We ran GAM on a (11-20) slab of TaRuGe (P-6m2, No. 187) (thickness t = 4.3 Å) and found that its E_vac − E_F is 4.29 eV.
When S substituting for Te in wurtzite CdTe (P63mc) (1 in 18) is calculated with PET-OMat-S+D3(BJ) (machine-learned potential), the energy of substitution is -0.50 eV.
When the neutral Zr self-interstitial in ZrSi2C3 (Pmm2, No. 25) (24-atom supercell, referenced to the pure elements) is calculated with r²SCAN+rVV10+SOC, the formation energy E_f is 2.21 eV.
When a (001) slab of LaCuIn2 (Cmcm, No. 63) (thickness t = 10.9 Å) is calculated with PET-OMat-S (machine-learned potential), the surface formation energy is 0.94 J/m2.
We ran OFR2 on a (100) slab of MoRuGe4 (P2_1/m, No. 11) (thickness t = 18.9 Å) and found that its E_vac − E_F is 4.56 eV.
We ran DD-RSH-CAM+SOC on substitutional Pb on the Sr site (site 2 of 2) in Sr5Cu2O8 (I4/mmm, No. 139) (1 in every 15 substituted) and found that its calculated largest eigenvalue gap in the neighborhood of the Fermi level is 2.885 eV and its calculated highest occupied to lowest unoccupied eigenvalue gap is 2.885 eV.
We ran rVV10 on a neutral Nb monovacancy (site 1 of 2) in TaNb2MoS8 (Pmm2, No. 25) (24-atom simulation cell) and found that its density of states N(E) averaged over approximately E_F ± 0.4 eV is 0.535 states/eV per atom.
We ran HISS on a sheet of HfSn3S5Se3 (Pm) (1 layer) and found that its effective mass of electrons is 0.30 m₀.